HfNb9C2P7SBr (R3m) by r2SCAN+D4 -> volume per atom 15.8 Å3/atom
GeSiAs (C2/m) by r2SCAN+rVV10 -> B0 43 GPa
LiZnAlAs2 (P-4m2) by HSE -> computed smallest direct band-gap energy Eg,dir 1.59 eV, computed band gap with SOC 1.49 eV, volumetric mass density 4.26 g/cc, energy relative to competing phases 61 meV per atom
SiAsS (P222_1) by HSE06+D3 -> computed band-gap energy 2.77 eV
alpha-niobyl phosphate by DD-r2SCANH with spin-orbit coupling -> bandgap difference (lowest direct − fundamental, DD-r2SCANH) 0.24 eV
ErCuGe (P6_3mc) by r²SCAN -> B0 100 GPa
Li4In6Se11 (20-1) surface (C2) by r2SCAN+rVV10 -> surface energy per unit area 0.48 J m-2
LaO (lanthanum monoxide) (P-3m1) by r²SCAN -> formation energy from the elements -3.03 eV per atom
Ga2S3 (gallium sesquisulfide) (Cmc2_1) by DD-RSH-CAM with spin-orbit coupling -> computed band-gap energy 3.94 eV [observed: Ga2S3 (Cc): band gap = 3.4 eV]
TiCuSi (P4/nmm), elements: metals by r²SCAN -> minimum site-exchange energy of two unlike atoms 1.85 eV
Y3SnC (Pm-3m) by r2SCAN+rVV10 -> total magnetic moment per atom 0.00 μB/atom
Ti4CuC3 (P6_3/mmc) by r²SCAN (remark: the magnetic order is undecided) -> maximum local magnetic moment 0.08 μB, magnetisation μ0M 0.06 T, absolute DOS spin polarization at EF 26 %, lowest energy among non-FM spin configurations, referenced to FM 2 meV per magnetic atom
Ag2CdSnSe3S (Cm) by r2SCAN+rVV10 -> computed smallest direct band-gap energy Eg,dir 0.24 eV
NdAgCl4 (P4/nbm) by r2SCAN+rVV10 (remark: 4f moments left out) -> total magnetic moment per atom 0.00 μB/atom
LiHgCd3InTe2Se4 (P-42_1m), neutral missing Cd atom, Cd-rich by r²SCAN -> defect formation enthalpy ΔHf 3.52 eV
Li4ZnGa2SnO8 (P4_32_12) by r2SCAN+rVV10 -> shear elastic modulus 78 GPa, Young's modulus of elasticity 197 GPa
Pd2AuGa (P4/mbm) by r²SCAN -> volume per atom 15.4 Å3/atom
Zn7CrTa16O48 (Cmmm) by r2SCANh (remark: the magnetic order is undecided) -> maximum local magnetic moment 3.05 μB, magnetisation μ0M 0.06 T
Zr2N (I41/amd), (100) surface by GGA-PBEsol -> work function φ 3.15 eV
MnFe5Si4 (Cmcm) by r²SCAN -> formation energy from the elements -0.19 eV per atom
Ca3CdO4 (100) surface (Pm-3m) by r²SCAN -> surface energy per unit area 0.78 J m-2
Ba2CuScO3Te (P4/nmm) by r2SCAN+rVV10 -> formation energy from the elements -2.64 eV per atom
YCu7O12 (Im-3), (100) surface by r²SCAN -> ionization potential (IP) 6.51 eV
ZrVNi4 (F-43m), (100) surface by r²SCAN -> work function φ 4.27 eV
Cu2ZrSiS5 (C2) by r²SCAN -> volumetric mass density 3.63 g/cc, energy relative to competing phases 113 meV per atom, atomization energy per atom 4.50 eV per atom
InGaTe2 (R3m), (31-42) surface by r2SCAN+rVV10 (remark: may be polar) -> surface energy per unit area 0.30 J m-2
LiVO2 (P63/mmc), (0001) surface by r²SCAN (remark: may be polar) -> surface energy per unit area 2.72 J m-2
Ti28Au12Si2C21 (P-1), (001) surface by RPBE -> ΔE_OH* (RPBE) -0.60 eV, ΔE_CH3* (RPBE) 0.36 eV, E_ads(OH) − E_ads(CH3) (RPBE) -0.96 eV
KHf2Ti2N5 (C2/m) by GGA-PBEsol -> computed band-gap energy 0.00 eV
La16O23(O2) (P1) by r²SCAN -> volumetric mass density 5.88 g/cc, energy relative to competing phases 20 meV per atom, atomization energy per atom 6.85 eV per atom
Cs4AsO3 (P-3m1) by r2SCAN+rVV10 (remark: the magnetic order is undecided) -> maximum local magnetic moment 0.01 μB, magnetisation μ0M 0.02 T, absolute DOS spin polarization at EF 63 %
Rb3TaO4 (P2_13) by HSE -> computed smallest direct band-gap energy Eg,dir 5.12 eV, computed band gap with SOC 5.11 eV